Simulation summary

| Compound | Case | Functional | Remark | ¹³C hyperfine tensor eigenvalue with the smallest absolute value [MHz] | ¹³C hyperfine tensor eigenvalue with the second-largest absolute value [MHz] | Principal ¹³C hyperfine coupling constant of largest magnitude [MHz] | Core contribution to A_iso(¹³C) [MHz] |
|---|---|---|---|---|---|---|---|
| 3C-silicon carbide | pair made of a P atom occupying a Si lattice site and H at an interstitial site, 3C polytype, charge +1, spin 1/2, about C3v symmetry, nucleus: C with 4 Si at 1.86 to 1.89 Å, 4.37 Å from the atom with the most spin, mean of 3 alike | HSE | this charge is never the stable one | 21.0 | 21.0 | 25.9 | -1.20 |